{"formula": "Ca₆Pd₂Ge (calcium palladium germanide)", "sg": "P31m", "case": "substitutional Pt impurity at the Pd site, substitution level 1/6", "xc": "r2SCAN", "ΔE_sub [eV]": -0.79}
{"formula": "intermetallic Ti₆NiAl₂", "sg": "P6̄2m", "case": "neutral Ti monovacancy (13-fold site), calculated in a cell of 27 atoms", "xc": "PBEsol", "DOS within ~0.4 eV of E_F [states/eV per atom]": 1.057}
{"formula": "intermetallic Ti₂ZnAl", "sg": "P4/mmm", "case": "(110) slab, 9.9 Å slab", "xc": "r2SCAN", "DOS within ~0.2 eV of E_F [states/eV per atom]": 1.149}
{"formula": "Bi₄Zn₂Sr₂CaBa", "sg": "Cm", "xc": "HSE06", "ΔH_f [eV per atom]": -0.81}
{"formula": "Ta₆CN₅", "sg": "Amm2", "xc": "PET-MAD-S 1.6 (machine-learned potential)", "shear modulus (VRH average) [GPa]": 166.8, "Young's modulus (Voigt–Reuss–Hill average) [GPa]": 415.5, "maximum zone-centre vibrational frequency of the computational cell [1/cm]": 737.6, "mixing energy relative to TaN and TaC in the P6̄2m structure [meV/atom]": -20.06, "ν_H": 0.245, "polycrystalline longitudinal sound velocity [km s⁻¹]": 5.949}
{"formula": "Nb₈Ge (niobium germanide)", "sg": "Fmmm", "case": "(010) slab, 9.7 Å slab", "xc": "HSE06", "calculated energy gap [eV]": 0.00}
{"formula": "Ga₄Se₃S", "sg": "Cm", "case": "freestanding sheet, 1-layer-thick film", "xc": "HSE06@PBE", "remark": "doubtful", "EA [eV]": 3.46}
{"formula": "intermetallic Ag₄Cu", "sg": "Cmcm", "xc": "EAM (force field)", "atomic volume [Å3/atom]": 16.1}
{"formula": "Pt₄PdNi₃Ge₈ (platinum palladium nickel germanide)", "sg": "Cm", "case": "substitutional Cu impurity at the Ni site (site 3 of 3), substitution level 1/6", "xc": "SOGGA", "remark": "doubtful: it includes the strain energy of another functional's geometry", "ΔE_sub [eV]": 1.01}
{"formula": "Hf2Pt2InSb", "sg": "I-42d", "xc": "vdW-DF-cx", "atomic volume [Å3/atom]": 21.3}
{"formula": "Sc₆WSi₇ (scandium tungsten silicide)", "sg": "C2", "case": "middle pair", "xc": "r2SCAN", "remark": "doubtful: the average over energy may be far from the value at the Fermi level itself, and can even change the other way", "DOS within ~0.4 eV of E_F [states/eV per atom]": 0.481}
{"formula": "FeCaO₂Cl", "sg": "C2/m", "case": "neutral Fe monovacancy, 30-site supercell, all Δμ = 0 relative to the elemental phases", "xc": "r2SCAN+rVV10", "remark": "not the ground state; doubtful: it includes the strain energy of another functional's geometry", "formation energy E_f [eV]": 4.48}
{"formula": "TiZrGe₂O₈", "sg": "Cmm2", "case": "(010) slab, 9.8 Å slab", "xc": "HSE06", "specific surface energy [J/m²]": 0.88}
{"formula": "CaIrAl₄Si₂ (calcium iridium aluminum silicide)", "sg": "P4/mmm", "case": "substitutional Ni impurity at the Si site, substitution level 1/8", "xc": "r2SCAN", "ΔE_sub [eV]": -0.52}
{"formula": "ZrHf₅C₂N₄", "sg": "P3̄m1", "xc": "r2SCAN-L", "DOS within ~0.4 eV of E_F [states/eV per atom]": 0.253}
{"formula": "Ge₂MnSe₄", "sg": "R3̄m", "xc": "r2SCAN+rVV10", "remark": "doubtful: two programs disagree under rVV10", "DOS spin polarization near E_F [%]": 42.44}
{"formula": "strontium nitride hydride", "sg": "R3̄m", "case": "(101̄0) slab, 5.4 Å slab", "xc": "GW (G0W0@r2SCAN)", "calculated energy gap [eV]": 0.66}
{"formula": "CaZrO3", "sg": "Cmcm", "xc": "HSE06", "lattice parameter a [Å]": 3.170, "b [Å]": 10.41, "unit-cell edge length c [Å]": 7.646, "density ρ [g/cm3]": 4.721, "average nearest-neighbor distance [Å]": 2.138, "shortest interatomic distance [Å]": 2.085, "expt.": "CaZrO3 (perovskite type, Pnma): density = 4.621 g/cm³ (X-ray cell volume)"}
{"formula": "FeB-type zirconium monosilicide", "case": "(110) slab, 8.3 Å slab", "xc": "PBEsol", "DOS within ~0.2 eV of E_F [states/eV per atom]": 0.486}
{"formula": "PuPt5", "sg": "Cm", "xc": "PBEsol", "lattice parameter a [Å]": 9.083, "b [Å]": 5.244, "unit-cell edge length c [Å]": 5.253}
{"formula": "Ti3CrPt12", "sg": "P4/mmm", "case": "neutral Ti vacancy (site 1 of 2), 32-atom cell, from the pure elements", "xc": "PBEsol", "formation energy E_f [eV]": 3.82}
{"formula": "tau-MnAl", "sg": "P4/mmm", "case": "Mg substituting for Mn, 1 in 16", "xc": "r2SCAN", "ΔE_sub [eV]": 1.19}
{"formula": "AsTe", "sg": "Fm-3m", "xc": "PBEsol", "atomic volume [Å3/atom]": 25.0}
{"formula": "Na₃H₂I", "case": "(100)-oriented film, ≈9-Å-thick layer, indices in the ordered crystal's lattice basis", "xc": "HISS", "calculated minimum direct energy gap [eV]": 4.752}